Calculated properties

## OH-functionalized amorphous SiO2 (4.1 groups/nm²), reaction O-H* + O-Zr(NEt2)3* → (O)2Zr(NEt2)2* + HNEt2 (later ligand exchange; following O-H* + Zr(NEt2)4 → O-Zr(NEt2)3* + HNEt2; the grafted Zr is bonded to one O of the surface), 1.45 nm² supercell
rev-vdW-DF2//r²SCAN+rVV10 results
remark: not checked against measurements; one patch of a glass that a learned potential made
reaction energy (to the separated products, at the best site found): -0.20 eV

## rhodium interstitial in amorphous Si4O5N2, defect charge +3, E_F at mid-gap, mean over cells (lowest-energy site in each)
r²SCAN+rVV10 on r²SCAN geometries results
remark: not checked against measurements; a learned potential made the glass
solution energy (against bulk Rh): 8.59 eV
solution energy (against a free Rh atom): 2.80 eV

## anatase TiO2, chromium substituting for titanium (Cr_Ti), charge +2, spin 1, about Cs symmetry, nucleus: O with 1 Cr at 1.78 Å and 2 Ti at 2.02 Å, 1.78 Å from the atom with the most spin
DD-PBE0 on HSE06 geometries results
remark: a lower, rearranged state exists; the ground state is unsure
isotropic ¹⁷O hyperfine coupling a: 1.92 MHz
axial ¹⁷O hyperfine coupling b (A∥ = a + 2b): -3.74 MHz
quadrupole coupling eQVzz/h of ¹⁷O: -2.07 MHz
net spin on the atom (in its Voronoi cell): -0.024 electrons

## Wulff shape of tetragonal (P42/nmc) Hf0.5Zr0.5O2, indexed on the primitive cell, bare, built from the faces (001), (100), (101), (110), (112)
r²SCAN+rVV10 results
remark: not checked against measurements
area share of the (110) faces: 7 %

## zinc blende GaAs, silicon substituting for gallium paired with a vacant gallium site (Si_Ga–Va_Ga), charge 0, spin 1, about C1 symmetry, nucleus: As with 3 Ga at 2.45 to 2.46 Å, with the most spin
PBEsol on HSE06 geometries results
remark: the ground state is unsure; the isotropic part lacks core polarization; in a test radical the isotropic part was over 25% off the all-electron value
isotropic ⁷⁵As hyperfine coupling a: 100 MHz
axial ⁷⁵As hyperfine coupling b (A∥ = a + 2b): 56.4 MHz

## amorphous In-Ga-Zn oxide (In:Ga:Zn = 1:3:2), O atom (bonded to 1 In, 2 Ga and 1 Zn at 1.98 to 2.23 Å), defect-free, quenched sample 8
LAK on r²SCAN geometries results
remark: such values missed their lab check; a learned potential made the glass
quadrupole coupling C_Q of ¹⁷O: 2.20 MHz

## sublimation 1/2 Cd2(C7H14NS2)4(s) → CdC14H28N2S4(g) (C7H14NS2 has SMILES CC(C)N(C(=S)[S-])C(C)C), P21/c phase, molecular solid, 2 formula units in each primitive cell
rev-vdW-DF2 results
remark: this method missed its lab check on differences between like compounds
change in zero-point energy on sublimation: -2.7 kJ/mol

## cubic In3AlAs4 in P-43m, #215, rhenium substituting for aluminum (Re_Al), chemically ordered alloy, elemental reservoirs (Δμ_i = 0 for all species)
rev-vdW-DF2 with HSE06 band edges results
remark: not checked against measurements
formation energy with Fermi level in mid gap: 3.52 eV
most stable charge with Fermi level in mid gap: 1 e

## ZnCl2 adsorbed on Zn-precovered Ru(0001) with 15.7 Zn atoms per nm², surface cell area 1.02 nm²
r²SCAN+rVV10//rev-vdW-DF2 results
remark: the same calculation in rev-vdW-DF2 missed its lab check on clean surfaces
adsorption energy (negative if bound): -1.24 eV

## thermal ALD of Ir on Ir(111) using Ir(hfac)(CO)2 followed by H2O, doses: 10 Pa for 2 s then 100 Pa for 10 s, with 5 s purges, hfac: hexafluoroacetylacetonate
a mean-field microkinetic model on r²SCAN+rVV10//rev-vdW-DF2 (worse than guessing on published processes) results
remark: this model missed its lab check; the model has no sink for the precursor's carbon, so any that stays limits growth; no growth of Ir; that may be false, as this functional puts deposition too far uphill; a gap in growth may be false, as a full layer can jam in the model
net Ir growth per cycle (200 °C): 0.079 atoms/nm²

## adsorbate-free Mo(110), band of the symmetric Mo-C stretch of CH bonded to two C and three Mo (mixed with the Mo-C stretch of C bonded to three C and Mo; one mode per cell) at the reacting site after the step Pt(MeCp)Me3 → Pt(MeCp)Me2* + Me*, cell area 1.1 nm²
rev-vdW-DF2 results
remark: such values missed their lab check in r2SCAN+rVV10; other bonds also changed, which the equation doesn't show; the product may have lower forms
harmonic wavenumber: 340 cm-1

## diamond (C), substitutional magnesium dopant paired with a substitutional oxygen dopant (Mg_C–O_C), charge 0, C1 but nearly Cs symmetry, atom: the defect's O, with 2 C and 1 Mg as neighbours
HSE06 at r²SCAN's lattice results
remark: the ground state's spin is unsure
single-atom (Einstein) wavenumber (stiffest axis, with all other atoms held): 912 cm-1

## In-Zn-O in the amorphous phase (In:Zn at. ratio 1:5), metal atom (of those within 4 Å) whose 1s level changes most at interstitial H (charge +1)
HSE06 on r²SCAN geometries results
remark: such values missed their lab check; a learned potential made the glass; some sites include a lasting rearrangement of the glass
size of the quadrupole coupling C_Q of ⁶⁷Zn (mean over 25 sites where that is Zn): 26.1 MHz
size of the quadrupole coupling C_Q of ⁶⁷Zn (lowest of 25 sites where that is Zn): 11.9 MHz
size of the quadrupole coupling C_Q of ⁶⁷Zn (highest of 25 sites where that is Zn): 58.8 MHz
scatter (1σ) of the size of the quadrupole coupling C_Q of ⁶⁷Zn (over 25 sites where that is Zn): 14.4 MHz
size of the quadrupole coupling C_Q of ⁶⁷Zn (mean over the 3 sites where it's bonded to 3 O): 55.7 MHz
size of the quadrupole coupling C_Q of ⁶⁷Zn (mean over the 21 sites where it's bonded to 4 O): 21.7 MHz

## interfacial Mn at coincident Mo(110)/TiN(001), one solute atom per 0.84 nm², with TiN strained -1.9% and -4.1% to fit a 12:10 surface-cell match at 26.2° rotation
DFT (r2SCAN) results
remark: this method missed its lab check; an idealized interface, with no sites tried inside the TiN; the fracture surfaces are metastable
Rice-Wang change in the work of separation per solute atom (negative if embrittling) (solute on the Mo fracture surface): -0.67 eV
change in the work of separation per area (solute on the Mo fracture surface): -0.13 J/m²

## amorphous indium gallium zinc oxide with an atomic ratio of In:Ga:Zn = 3:2:1, In atom (bonded to 6 O at 2.12 to 2.64 Å), pristine structure from quench run 8
r²SCAN with semicore states results
remark: such values missed their lab check, which had only other elements; a learned potential made the glass
quadrupole coupling C_Q of ¹¹⁵In: 222 MHz

## a free-standing (101) film of 8 cation layers cut from polar orthorhombic (Pca21) HfO2, polar axis c, with 1 × (OH⁻ added on the positive face and H⁺ added on the negative face) per 36 Å² cell
r²SCAN+rVV10 results
remark: not checked against measurements; the bare film is only metastable
energy change from the bare film (per pair of charges put on the faces, taking up H2O, negative if favorable): -3.717 eV